Simulation summary

## the reaction CCHCHC(CH)CHC* → CCHCHCCHC* + CH* on Ru(0001)
rev-vdW-DF2 results
remark: this method missed its lab check
activation barrier relative to the adsorbed reactant: 0.61 eV

## the reaction CHOH* → COH* + H* on Mo(321)
rev-vdW-DF2 results
remark: this method missed its lab check
activation barrier relative to the adsorbed reactant: 0.34 eV

## the reaction CH3NHCH* → CH3NHC* + H* on Rh(111)
rev-vdW-DF2 results
remark: this method missed its lab check
activation barrier relative to the adsorbed reactant: 0.50 eV

## SiCl3CH3(ads) → SiCl2CH3(ads) + Cl(ads) on the Ir(111) surface
optB88-vdW//rev-vdW-DF2 results
remark: the same calculation in rev-vdW-DF2 missed its lab check
activation barrier relative to the adsorbed reactant: 0.52 eV
E_a,app (from the gas-phase reactant): -0.09 eV